First-principles data

amorphous InGaZnO4 of low density (4.75 g/cm³), O atom (neighbours Ga at 1.92 Å (which has 4 O), In at 2.19 Å (5 O), In at 2.23 Å (5 O), Zn at 2.23 Å (4 O); 3.85 Å from the defect) at an O vacancy (charge 0; the missing O was bonded to 2 Ga and 1 Zn; nearest metals Ga at 2.1 Å, Ga at 2.4 Å, Zn at 2.6 Å, In at 3.6 Å and In at 3.6 Å) by r2SCAN with a full core hole (remark: such values missed their lab check; a learned potential made the glass) -> oxygen K-edge absorption threshold shift ΔE relative to the same atom in the absence of the defect 0.11 eV, defect-induced shift of the same atom's O K-edge absorption centroid -0.01 eV